DFT results

We ran DFT-PBEsol on Zn substituting for Al at the Σ3 (112)[1-10] symmetric tilt grain boundary in CsCl-type IrAl (one solute atom per 0.88 nm²) (remark: not checked against measurements) and found that its lowest segregation energy, referenced to a substitutional site in bulk IrAl (negative values favour segregation) is -0.04 eV.